Calculated properties

| formula | symmetry | method | remark | result | lab value |
|---|---|---|---|---|---|
| Sr2ZrF8 | I-42m | HSE06 | - | electronic permittivity 2.15; refractive index 1.47; birefringence 0.014; reflectance below the gap 0.036; electronic polarisability 11.4 Å³ per formula unit | - |
| monoclinic AgSnF₅ | C2/c | r²SCAN | has imaginary modes | electronic permittivity 2.35; ionic permittivity 3.77; refractive index 1.53; birefringence 0.057; reflectance below the gap 0.044; electronic polarisability 8.56 Å³ per formula unit | - |
| Al10Ge2O19 | Cmc21 | HSE06 | - | electronic permittivity 2.74; refractive index 1.66; birefringence 0.002; reflectance below the gap 0.061; electronic polarisability 30.4 Å³ per formula unit | - |
| triclinic MnTa₂F₁₂ | P1̄ | r2SCAN+U+rVV10 and HSE06 | - | electronic permittivity 2.22; ionic permittivity 3.65; refractive index 1.49; birefringence 0.009; reflectance below the gap 0.039; electronic polarisability 14.1 Å³ per formula unit | - |
| tetragonal K₃NiO₂ | P4₂/mnm | r2SCAN and HSE06 | - | electronic permittivity 3.02; refractive index 1.74; birefringence 0.043; reflectance below the gap 0.073; electronic polarisability 12.1 Å³ per formula unit; highest polar longitudinal frequency 732 cm-1 | - |
| monoclinic Ag₂Zn₃F₈ | C2/m | r²SCAN | - | electronic permittivity 2.58; ionic permittivity 4.94; refractive index 1.61; birefringence 0.039; reflectance below the gap 0.054; electronic polarisability 14.8 Å³ per formula unit | - |
| Ca3Ta2O8 | C2/c | r²SCAN | - | electronic permittivity 3.59; ionic permittivity 8.15; refractive index 1.89; birefringence 0.011; reflectance below the gap 0.095; electronic polarisability 20.2 Å³ per formula unit | - |
| Ruddlesden-Popper Cs₂CdCl₄ | - | r2SCAN and r2SCAN+rVV10 | - | electronic permittivity 2.78; ionic permittivity 4.02; refractive index 1.67; birefringence 0.020; reflectance below the gap 0.063; electronic polarisability 20.5 Å³ per formula unit | - |
| orthorhombic BaCl₂·H₂O | Pnma | HSE06 | - | electronic permittivity 2.73; refractive index 1.65; birefringence 0.006; reflectance below the gap 0.061; electronic polarisability 9.90 Å³ per formula unit | - |
| WO3 | Pm-3m | r²SCAN | has imaginary modes | electronic permittivity 7.83; refractive index 2.80; birefringence 0.000; reflectance below the gap 0.224; electronic polarisability 9.08 Å³ per formula unit; highest polar longitudinal frequency 929 cm-1 | WO3 (P21/c): electronic permittivity = 5 (300 K), refractive index = 2.5 (single crystal, 298 K, mean of principal indices, modified Chaulnes method), size of the birefringence = 0.42 (single crystal, 298 K, maximum birefringence, modified Chaulnes method) |
| monoclinic Sb₃O₂F₅ | P2/c | r2SCAN and r2SCAN+rVV10 | has imaginary modes | electronic permittivity 3.22; ionic permittivity 10.2; refractive index 1.79; birefringence 0.076; reflectance below the gap 0.081; electronic polarisability 16.6 Å³ per formula unit | - |
| triclinic CuMn₂(PO₄)₂ | P1̄ | HSE06 | - | electronic permittivity 3.05; refractive index 1.75; birefringence 0.128; reflectance below the gap 0.074; electronic polarisability 14.9 Å³ per formula unit | - |
| tetragonal CaZrO₃ | I4/mcm | r²SCAN | has imaginary modes | electronic permittivity 4.27; refractive index 2.07; birefringence 0.036; reflectance below the gap 0.121; electronic polarisability 8.20 Å³ per formula unit; highest polar longitudinal frequency 807 cm-1 | CaZrO3 (orthorhombic perovskite, Pnma): refractive index = 2.05 (at 589 nm, least principal value) |
| tetragonal KNaGdTaO₅ | P4/nmm | HSE06 | - | electronic permittivity 3.16; refractive index 1.78; birefringence 0.047; reflectance below the gap 0.078; electronic polarisability 13.2 Å³ per formula unit | - |
| triclinic K₃Pb₂Cl₈ | P1̄ | r2SCAN+rVV10 and HSE06 | - | electronic permittivity 2.65; ionic permittivity 5.23; refractive index 1.63; birefringence 0.238; reflectance below the gap 0.057; electronic polarisability 40.2 Å³ per formula unit | - |
| Bi2MgO4 | P42/mbc | HSE06 | - | electronic permittivity 4.38; refractive index 2.09; birefringence 0.026; reflectance below the gap 0.125; electronic polarisability 14.3 Å³ per formula unit | - |
| Ba6Te5S | C2/m | r2SCAN and r2SCAN+rVV10 | - | electronic permittivity 5.27; ionic permittivity 6.80; refractive index 2.29; birefringence 0.002; reflectance below the gap 0.154; electronic polarisability 69.5 Å³ per formula unit | - |
| monoclinic SmMoO₄Cl | C2/m | r²SCAN | - | electronic permittivity 3.46; ionic permittivity 5.23; refractive index 1.86; birefringence 0.110; reflectance below the gap 0.090; electronic polarisability 13.6 Å³ per formula unit | - |
| rhombohedral CuFeF₆ | R3̄ | HSE06 | - | electronic permittivity 3.51; refractive index 1.87; birefringence 0.054; reflectance below the gap 0.092; electronic polarisability 10.4 Å³ per formula unit | - |
| γ-PdCl₂ | P2₁/c | r2SCAN and r2SCAN+rVV10 | - | electronic permittivity 6.00; ionic permittivity 0.32; refractive index 2.45; birefringence 0.843; reflectance below the gap 0.177; electronic polarisability 9.70 Å³ per formula unit | refractive index = 1.75 (monoclinic, at 589 nm, least principal value) |
| shirokshinite (KNaMg₂Si₄O₁₀F₂) | - | r²SCAN | - | electronic permittivity 2.37; ionic permittivity 3.81; refractive index 1.54; birefringence 0.025; reflectance below the gap 0.045; electronic polarisability 18.0 Å³ per formula unit | - |
| hexagonal WN₂ | P6₄22 | r²SCAN | - | electronic permittivity 9.00; ionic permittivity 12.8; refractive index 3.00; birefringence 0.174; reflectance below the gap 0.250; electronic polarisability 10.8 Å³ per formula unit | - |
| monoclinic Ni(BF₄)F | C2/c | r2SCAN+U and HSE06 | - | electronic permittivity 2.00; ionic permittivity 1.94; refractive index 1.41; birefringence 0.041; reflectance below the gap 0.029; electronic polarisability 4.83 Å³ per formula unit | - |
| triclinic ScPSe₂S₂ | P1̄ | HSE06 | - | electronic permittivity 5.68; refractive index 2.38; birefringence 0.438; reflectance below the gap 0.167; electronic polarisability 20.9 Å³ per formula unit | - |
| tetragonal Ti₂Ni₂GaBi | I4̄2d | r²SCAN | - | electronic permittivity 22.6; ionic permittivity 7.01; refractive index 4.75; birefringence 0.011; reflectance below the gap 0.426; electronic polarisability 21.0 Å³ per formula unit | - |
| alpha-MnS | Fm-3m | r2SCAN and HSE06 | - | electronic permittivity 7.02; ionic permittivity 15.5; refractive index 2.65; birefringence 0.000; reflectance below the gap 0.204; electronic polarisability 5.50 Å³ per formula unit | electronic permittivity = 6.2 (α), refractive index = 2.7 (at 589 nm, 6-coordinate polymorph) |
| trigonal AgPtAsO₆ | P3̄1c | HSE06 | - | electronic permittivity 39.4; refractive index 6.28; birefringence 3.094; reflectance below the gap 0.526; electronic polarisability 22.5 Å³ per formula unit | - |
| orthorhombic Ba₂BiAlS₅ | Cmc2₁ | HSE06 | - | electronic permittivity 5.65; refractive index 2.38; birefringence 0.219; reflectance below the gap 0.166; electronic polarisability 34.6 Å³ per formula unit | - |
| monoclinic AgInTeSe | Cc | r2SCAN and r2SCAN+rVV10 | - | electronic permittivity 9.18; ionic permittivity 2.75; refractive index 3.03; birefringence 0.067; reflectance below the gap 0.254; electronic polarisability 21.2 Å³ per formula unit | - |
| orthorhombic BaCu₃O₄ | Cmmm | PBEsol+U | - | electronic permittivity 6.85; ionic permittivity 5.40; refractive index 2.62; birefringence 1.127; reflectance below the gap 0.200; electronic polarisability 18.6 Å³ per formula unit | - |
| rhombohedral TbH₂Br | R3̄m | HSE06 | - | electronic permittivity 4.93; refractive index 2.22; birefringence 0.294; reflectance below the gap 0.144; electronic polarisability 8.49 Å³ per formula unit | - |
| monoclinic GaAl₇N₈ | Cm | HSE06 | - | electronic permittivity 4.25; refractive index 2.06; birefringence 0.040; reflectance below the gap 0.120; electronic polarisability 20.9 Å³ per formula unit | - |